Calculated properties

1. TiMnRhPb (F-43m): vdW-DF3-opt1 lowest zone-center optical phonon frequency (negative if imaginary) 178.9 1/cm